Calculated properties

At the r2SCAN level, MgS₂ (Pa-3) shows a mass per unit volume of 2.58 g/cm3, a decomposition energy (negative if stable) of 5 meV per atom and a cohesive energy of 3.65 eV/atom.
At the r²SCAN+U level, O₁₀P₂SrV₂ (Fdd2) shows a mass per unit volume of 3.96 g/cm3 and a decomposition energy (negative if stable) of -3 meV per atom.
According to r2SCAN, Co₄S₃Sn₆Te₃ (R3) has a mass per unit volume of 6.91 g/cm3, a decomposition energy (negative if stable) of 52 meV per atom and a cohesive energy of 3.61 eV/atom.
According to r²SCAN+rVV10, CsF₅O₂W (Cm) has a mass per unit volume of 4.95 g/cm3 and a cohesive energy of 4.72 eV/atom.
According to r2SCAN, RhSm₂Sr₅ (R-3m) has a mass per unit volume of 3.81 g/cm3 and a density of states at the Fermi level of 0.84 per eV per atom.
At the r2SCAN level, Ge₃MgO₆ (P312) shows a mass per unit volume of 4.55 g/cm3, a decomposition energy (negative if stable) of 66 meV per atom and a cohesive energy of 4.97 eV/atom.
At the r²SCAN+rVV10 level, germanium(IV) sulfate (C2/c) shows a mass per unit volume of 3.11 g/cm3, a decomposition energy (negative if stable) of 67 meV per atom and a cohesive energy of 4.37 eV/atom. Measurements on Ge(SO4)2 (phase not stated) find a density of 3.92 g/cm³.
At the r²SCAN+rVV10 level, BaCu₄Pr₄ (Immm) shows a mass per unit volume of 6.44 g/cm3, a decomposition energy (negative if stable) of 62 meV per atom and a density of states at the Fermi level of 0.89 per eV per atom.
According to r²SCAN+rVV10, InSbSe3 (C2/m) has a mass per unit volume of 5.86 g/cm3, a decomposition energy (negative if stable) of -7 meV per atom and a cohesive energy of 3.20 eV/atom. Experiment gives InSbSe3 (α, orthorhombic) a density of 6.07 g/cm³.
According to r2SCAN, Co₂FeGe₂ (Pmma) has a mass per unit volume of 8.39 g/cm3, a decomposition energy (negative if stable) of 111 meV per atom, a cohesive energy of 4.42 eV/atom and a density of states at the Fermi level of 0.71 per eV per atom.
According to r2SCAN, WRe9Ru2Os3 (P-62m) has a mass per unit volume of 20.13 g/cm3, a decomposition energy (negative if stable) of 43 meV per atom, a cohesive energy of 7.55 eV/atom and a density of states at the Fermi level of 0.73 per eV per atom.
According to r2SCAN, AgCd₃ (Pm-3m) has a mass per unit volume of 9.31 g/cm3, a decomposition energy (negative if stable) of 37 meV per atom, a cohesive energy of 1.53 eV/atom and a density of states at the Fermi level of 0.31 per eV per atom.